Hf1 Pd1 Sn1 [No. 186] | HSE12 | density of states within about 0.4 eV of the Fermi level 0.160 states/eV per atom
La3BiSe2 [P-3m1], (10-10) surface, 15.2 Å film | HSE | computed band gap 0.0 eV